Computed values

Task: estimate the r2SCAN result for Cu at a Si site of the [001] Σ5 (210) symmetric tilt grain boundary in C1 (CaF2-type) NiSi$_{2}$ (most stable site, one solute atom per 1.30 nm²).
Answer: shortest Cu-Si distance from the solute 2.40 Å, shortest Cu-Ni distance from the solute 2.46 Å, atoms-in-molecules (AIM) charge of the Cu solute atom 0.02 e and Voronoi volume V$_{V}$ of solute Cu 13.9 Å³